{"formula": "Sn2Au2La", "sg": "P4/nmm", "xc": "OFR2", "remark": "doubtful: it includes the strain energy of another functional's geometry", "formation energy per atom [eV per atom]": -0.7}
{"formula": "CuCo2Ti", "sg": "P4/mmm", "xc": "DFT (r2SCAN)", "remark": "doubtful", "formation energy per atom [eV per atom]": -0.1}
{"formula": "Al2Y3Mg", "sg": "P4/mmm", "xc": "DFT (LDA)", "remark": "doubtful: it includes the strain energy of another functional's geometry", "formation energy per atom [eV per atom]": -0.3}
{"formula": "MnSeTe", "case": "2D sheet, parallel bilayer, Se-on-Mn stacking", "xc": "r2SCAN+rVV10", "magnetic moment per atom [Bohr magnetons per atom]": 1.0}
{"formula": "Al2Ti2PtRh2", "sg": "R3m", "case": "superlattice period 1 + 1", "xc": "DFT-PBEsol", "electron band mass [m_e]": 1.34}
{"formula": "ordered PtPdNiAl0.5Ga0.5", "sg": "Pmmm", "case": "superlattice period 2 + 2", "xc": "DFT-PBEsol", "mean atomic volume [A^3/atom]": 13}
{"formula": "Al4PtRh2", "sg": "R-3m", "xc": "DFT (r2SCAN)", "electronic density of states near the Fermi level (within about 0.4 eV) [states/eV per atom]": 0.261}
{"formula": "theta-TaN", "sg": "P-6m2", "xc": "DFT (r2SCAN)", "formation energy per atom [eV per atom]": -1.3, "observed": "TaN (phase not stated): formation enthalpy = -243.3 kJ/mol (298 K)"}
{"formula": "ordered Cs0.5Rb0.5CuS0.5Se0.5", "sg": "Cm", "case": "superlattice period 2 + 2", "xc": "hybrid DFT (HSE06)", "directionally averaged hole effective mass (harmonic mean) [m_e]": 0.684}
{"formula": "Ga2AgS3Br", "sg": "Cm", "xc": "hybrid DFT (HSE06)", "formation energy per atom [eV per atom]": -0.7}
{"formula": "GaLa3Mg2", "sg": "Cmmm", "xc": "SevenNet-l3i5 (machine-learned potential)", "modulus of rigidity (Hill average) [GPa]": 9.11, "E_VRH [GPa]": 25.31, "frequency of the highest optical mode at Γ in the computed cell [1/cm]": 168.4, "ν (Hill average)": 0.390, "polycrystalline longitudinal elastic wave velocity vl [km/s]": 3.184, "transverse elastic wave velocity in the polycrystal [km/s]": 1.354}
{"formula": "WVB2", "sg": "Imm2", "xc": "DFT-PBEsol", "mean atomic volume [A^3/atom]": 10}
{"formula": "half-Heusler PtTmSb", "xc": "PBEsol+SOC", "calculated energy band gap [eV]": 0.0}
{"formula": "MnS2", "sg": "P-3m1", "xc": "HSEsol", "largest local spin magnetic moment μ_spin [μB]": 3.424, "observed": "MnS2 (Pa-3): ordered moment = 5 μB (for Mn, 4.2 K)"}
{"formula": "rhombohedral Bi", "xc": "SCAN+rVV10", "electronic density of states near the Fermi level (within about 0.4 eV) [states/eV per atom]": 0.189}
{"formula": "ZnTa3", "sg": "Pm-3n", "xc": "DFT-PBEsol", "electronic density of states near the Fermi level (within about 0.4 eV) [states/eV per atom]": 1.214}